formula & symmetry & case & theory & near-Fermi-level density of states (DOS, window half-width ≈ 0.2 eV) [states/eV per atom] & electron spin polarization in an energy window around EF [%] & maximum local spin moment [μ_B] \\
\hline
FeCo2Pt & Pmmm & (110) surface, 6.3 Å film & r2SCAN & 0.930 & -71.26 & 3.121 \\